DFT results

PtCsIO<sub>6</sub> [P312] by r2SCAN => avg. Bader vol. (Cs) 37.0 Å^3, avg. Bader vol. (Pt) 12.9 Å^3, avg. Bader vol. (I) 9.1 Å^3, avg. Bader vol. (O) 15.1 Å^3
LaIrIn4 [Pmma] by r2SCAN => avg. Bader vol. (La) 24.5 Å^3, avg. Bader vol. (Ir) 24.5 Å^3, avg. Bader vol. (In) 23.1 Å^3